First-principles data

Crystal & Method & Energy referenced to the starting point [eV] \\
\hline
(001) face of silicon after addition of 1 carbon, 1 oxygen and 1 hydrogen atoms (structure no. 023602) & PBEsol & 0.05 \\